Simulation summary

Task: estimate the r²SCAN result for Pt on Ga's site in wurtzite GaN (P63mc) (neutral, 3 unpaired electrons).
Answer: off-centre shift of platinum relative to the lattice site 0.02 Å

Task: estimate the r²SCAN result for a Pt_Si center in diamond cubic Si (uncharged) (remark: rough, as its electronic state depends on the k-points).
Answer: off-centre shift of platinum relative to the lattice site 0.18 Å

Task: estimate the r²SCAN result for a Pt_Al center in 2H-AlN (relaxed off-site Pt configuration, -3 charge state).
Answer: off-centre shift of platinum relative to the lattice site 0.57 Å